Calculated properties

With DFT-r2SCAN, we obtain for cubic MgZr3O (space group Pm-3m) a mass density of 5.70 g/cm³, a decomposition energy (negative if stable) of 114 meV atom⁻¹, an E_coh of 5.43 eV/atom and a DOS(E_F) of 0.79 per eV per atom.
With DFT-r2SCAN, we obtain for Nb6AuIn (space group P4/mmm) a mass density of 9.85 g/cm³, a decomposition energy (negative if stable) of 27 meV atom⁻¹, an E_coh of 5.64 eV/atom and a DOS(E_F) of 0.78 per eV per atom.
Calculations on rhombohedral Mo2Ni3P (space group R-3m) with DFT-r2SCAN yield a mass density of 9.34 g/cm³, a decomposition energy (negative if stable) of -6 meV atom⁻¹, an E_coh of 5.09 eV/atom and a DOS(E_F) of 0.65 per eV per atom. When Mo2Ni3P (MgZn2 type, P63/mmc) is measured, the density is 9.15 g/cm³ (X-ray density, X-ray diffraction).
With DFT-r2SCAN, we obtain for D022 tantalum trialuminide a mass density of 6.95 g/cm³, a decomposition energy (negative if stable) of -119 meV atom⁻¹, an E_coh of 5.05 eV/atom and a DOS(E_F) of 0.16 per eV per atom. When TaAl3 (I4/mmm) is measured, the density is 7.02 g/cm³ (298 K) and the cohesive energy is 4.79 eV per atom (DO22, derived from heat of formation).
Calculations on orthorhombic Tl2ZnSnO6 (space group Pna21) (spin-restricted) with DFT-r2SCAN yield a mass density of 8.59 g/cm³ and an E_coh of 3.77 eV/atom.
With DFT-r2SCAN, we obtain for hexagonal CaSb (space group P63/mmc) a mass density of 4.16 g/cm³, an E_coh of 3.42 eV/atom and a DOS(E_F) of 0.007 per eV per atom.
Calculations on α-Ga2O3 (space group R-3c) with DFT-r2SCAN yield a mass density of 6.46 g/cm³, a decomposition energy (negative if stable) of 18 meV atom⁻¹ and an E_coh of 4.91 eV/atom. In experiments on it, the density is 6.4762 g/cm³ (α (corundum type), 297 K, X-ray density). In experiments on Ga2O3 (β, monoclinic, C2/m), the cohesive energy is 4.9031 eV per atom (0 K).
Calculations on orthorhombic ScTc2SiC (space group Cmcm) with DFT-r2SCAN yield a mass density of 6.67 g/cm³, a decomposition energy (negative if stable) of 46 meV atom⁻¹, an E_coh of 6.30 eV/atom and a DOS(E_F) of 0.58 per eV per atom.
With DFT-r2SCAN, we obtain for orthorhombic TaW3 (space group Immm) a mass density of 18.62 g/cm³, a decomposition energy (negative if stable) of 5 meV atom⁻¹, an E_coh of 8.06 eV/atom and a DOS(E_F) of 0.34 per eV per atom.
Calculations on SiO2 (space group R-3m) with DFT-r2SCAN yield a mass density of 2.21 g/cm³, a decomposition energy (negative if stable) of 30 meV atom⁻¹ and an E_coh of 6.44 eV/atom. Experimentally, SiO2 (amorphous, silica glass) has a cohesive energy of 6.42 eV per atom (mean atomisation enthalpy). Experimentally, SiO2 (γ-tridymite (orthorhombic)) has a density of 2.26 g/cm³ (293 K).
With DFT-PBEsol, we obtain for Ni3ZnAl6 (space group P-3m1) a mass density of 4.77 g/cm³, a decomposition energy (negative if stable) of 28 meV atom⁻¹ and a DOS(E_F) of 0.21 per eV per atom.
Calculations on tetragonal LaIrSiO (space group P4/nmm) with DFT-r2SCAN yield a mass density of 8.59 g/cm³, a decomposition energy (negative if stable) of 33 meV atom⁻¹, an E_coh of 6.75 eV/atom and a DOS(E_F) of 0.33 per eV per atom.
With DFT-r2SCAN, we obtain for Ti3AlN (space group Pm-3m) a mass density of 4.41 g/cm³, a decomposition energy (negative if stable) of 54 meV atom⁻¹, an E_coh of 5.52 eV/atom and a DOS(E_F) of 0.78 per eV per atom.
With DFT-r2SCAN, we obtain for orthorhombic ScFe2SiC (space group Cmcm) a mass density of 5.27 g/cm³, an E_coh of 5.55 eV/atom and a DOS(E_F) of 0.356 per eV per atom.
Calculations on orthorhombic YCoSi (space group Pnma) with DFT-r2SCAN yield a mass density of 5.80 g/cm³, a decomposition energy (negative if stable) of 51 meV atom⁻¹, an E_coh of 5.17 eV/atom and a DOS(E_F) of 0.70 per eV per atom.
With DFT-r2SCAN, we obtain for trigonal ScZrTiOs3 (space group P3m1) a mass density of 12.93 g/cm³, an E_coh of 7.02 eV/atom and a DOS(E_F) of 0.31 per eV per atom.
Calculations on fcc lanthanum metal with DFT-r2SCAN yield a mass density of 6.25 g/cm³, a decomposition energy (negative if stable) of 12 meV atom⁻¹, an E_coh of 3.92 eV/atom and a DOS(E_F) of 1.97 per eV per atom. As measured, it has a density of 6.19 g/cm³ (β (fcc, A1), phase stable above 310 C). As measured, La (P63/mmc) has a cohesive energy of 435 kJ/mol, or 4.51 eV per atom (atomisation enthalpy).
With DFT-r2SCAN, we obtain for tetragonal Tl7Ca2Cd12Te9F17 (space group P-4m2) a mass density of 6.38 g/cm³, a decomposition energy (negative if stable) of 38 meV atom⁻¹ and an E_coh of 3.18 eV/atom.
With DFT-r2SCAN, we obtain for monoclinic SrCaMn2O6 (space group P21/m) a mass density of 5.22 g/cm³, a decomposition energy (negative if stable) of 38 meV atom⁻¹ and an E_coh of 5.33 eV/atom.
Calculations on rhombohedral Ti2Ta4Ge2C3N (space group R-3m) with DFT-r2SCAN yield a mass density of 11.02 g/cm³, an E_coh of 7.21 eV/atom and a DOS(E_F) of 0.504 per eV per atom.
With DFT-r2SCAN, we obtain for monoclinic HfTa3Ni3Al5 (space group Cm) a mass density of 9.81 g/cm³, a decomposition energy (negative if stable) of 33 meV atom⁻¹, an E_coh of 5.70 eV/atom and a DOS(E_F) of 0.60 per eV per atom.
With DFT-r2SCAN, we obtain for cubic Fe6Be2H (space group Fm-3m) a mass density of 6.62 g/cm³, a decomposition energy (negative if stable) of 43 meV atom⁻¹, an E_coh of 4.25 eV/atom and a DOS(E_F) of 0.30 per eV per atom.
With DFT-r2SCAN, we obtain for inverse spinel magnesium orthostannate (space group Imma) a mass density of 4.76 g/cm³, a decomposition energy (negative if stable) of 10 meV atom⁻¹ and an E_coh of 5.08 eV/atom. Experiment gives Mg2SnO4 (spinel, Fd-3m) a density of 4.864 g/cm³ (X-ray density).
With DFT-r2SCAN, we obtain for orthorhombic Lu2Zr4Ga3N3 (space group Cmcm) a mass density of 8.03 g/cm³, a decomposition energy (negative if stable) of 106 meV atom⁻¹, an E_coh of 5.81 eV/atom and a DOS(E_F) of 0.29 per eV per atom.